With rVV10, we obtain for a Hf-on-vanadium substitution in V2NbMoS8 (space group Imm2) (1 in every 4 substituted) a substitution energy of -0.98 eV.

Calculations on the (001) face of Ag2In (space group I41/amd) (12.6 Å thick film) with PET-OMat-S (machine-learned potential) yield a surface energy of 0.56 J/m2.

Calculations on a Tl-on-Al substitution in FePd6Al (space group P4/mmm) (1 in every 4 substituted) with DFT-r2SCAN yield a density of states within about 0.4 eV of the Fermi level of 0.687 states/eV per atom, a spin polarisation near the Fermi level of -18.33 %, a net spin moment of the cell of 18.43 μB and a largest spin moment on one atom of 3.592 μB.

With PET-OMAD-S (machine-learned potential), we obtain for Y3Pd3Ag2 (space group P63/mcm) an elastic constant C44 of 4.73 GPa and a Poisson's ratio (Hill average) of 0.403.

Calculations on Au8Al (space group I4/mmm) with vdW-DF2 yield a formation energy of -0.07 eV/atom.

Calculations on a Pt-on-Rh substitution in BiRhF6 (space group R-3) (1 in every 4 substituted) with r2SCAN+rVV10 yield a net spin moment of the cell of 1 μB and a largest spin moment on one atom of 0.612 μB.

Calculations on neutral interstitial O in SrPt3Si2 (space group P63/mmc) (36-atom supercell, referenced to the pure elements) with DFT-PBEsol yield a formation energy of -3.27 eV.

Calculations on the (110) face of HfAuCuZn (space group F-43m) (6.7 Å thick film) with DFT-PBEsol yield a density of states within about 0.2 eV of the Fermi level of 0.660 states/eV per atom.

With DFT-r2SCAN, we obtain for Ag2Fe2Rh8AlGa3 (space group I4/mmm) a magnetic moment of 0.61 μB/atom.

Calculations on the (101) face of CoAu5 (space group P4/mmm) (11.1 Å thick film) with HSE12s yield a work function of 4.88 eV.

With DFT-r2SCAN, we obtain for a neutral Se vacancy defect (site 1 of 4) in a sheet of Mo3S2Se4 (calculated in a cell of 27 atoms) (remark: doubtful) an ionization potential of 5.50 eV.

Calculations on a Mg-on-Al substitution (next to 4 Sb) in GaAl2PSb2 (space group P3m1) (1 in every 18 substituted) with BLYP yield a computed gap between filled and empty levels of 0.000 eV.

Calculations on NaTlS2 (space group C2/m) with DFT-HSE06 yield a computed band gap of 1.60 eV.

Calculations on the (001) face of Hägg carbide (Fe5C2) (7.3 Å thick film) with DFT-PBEsol yield a surface energy of 3.06 J/m2.

Calculations on Pb4SnS4Se (space group I4mm) with DFT-HSE06 yield a computed band gap of 0.78 eV.

Calculations on the (11-20) face of MgNi4P2 (space group R-3m) (5.6 Å thick film) with DFT (LDA) (remark: doubtful: it includes the strain energy of another functional's geometry) yield a surface energy of 1.69 J/m2.